Computed values

* (0001) ilmenite-type GeMgO3 surface, t_film = 18.6 Å: DFT-PBEsol E_vac − E_CBM 2.25 eV
* (010) Cd2S2SeZn surface (Imm2), t_film = 8.3 Å: PW91 E_vac − E_CBM 4.35 eV
* zinc-blende AlAs (F-43m), (110) surface, 16.2 Å film: LAK E_vac − E_CBM 4.06 eV; vs experiment: AlAs (F-43m): electron affinity = 3.5 eV (approximate value)
* (100) BiKMg surface (P4/nmm), t_film = 4.9 Å: DFT-PBE E_vac − E_CBM 2.28 eV
* BiGa2SbTe6 (Pm), sheet, thickness of 2 layers: DFT (LDA) (remark: doubtful) E_vac − E_CBM 4.77 eV
* SSeW (P-3m1), sheet, thickness of 2 layers: HSEsol E_vac − E_CBM 3.36 eV
* LaB6 (Pm-3m), (111) surface, 4.8 Å film: DFT-PBEsol E_vac − E_CBM 3.95 eV
* (111) vacancy-ordered double perovskite Cl6Cs2Sn surface (Fm-3m), t_film = 12.4 Å: HSE06@PBE E_vac − E_CBM 3.80 eV
* Si2GeSn (R3m), (11-20) surface, 6.1 Å film, hydrogen-capped: DFT (LDA) E_vac − E_CBM 3.49 eV
* AlGa2Li3S6 (C2), sheet, thickness of 3 layers: PBE+D3(BJ) E_vac − E_CBM 4.62 eV
* (010) In2N5Sc2Y surface (Imm2), t_film = 6.9 Å: PW91 E_vac − E_CBM 3.08 eV
* (11-20) BrHg2P surface (R3m), t_film = 8.7 Å: DFT-PBE E_vac − E_CBM 4.12 eV